Computed values

According to HSE06 + one-dimensional multiphonon theory, C on S's site in 2H-WS2 (P63/mmc) (net spin 0 μB at charge 0 and 1 μB at charge -1) (remark: from an extrapolated curve; other routes probably dominate; such values missed their lab check badly, and real capture can be far faster) has a nonradiative hole capture coefficient at room temperature, direct multiphonon emission, for a centre initially in charge state -1 of 1.2e-10 cm³/s and an apparent activation energy Eσ for hole capture at charge -1, from the cross-section near 300 K of 0.09 eV.